Simulation summary

We ran GGA-PBEsol on Ir4CuGa3 [I4/mmm] and found that its volume per atom is 13 Å³ per atom.